First-principles data

1. Nb-Ir compound Nb2Ir3 in Immm: HSE06 energy of formation -0.60 eV per atom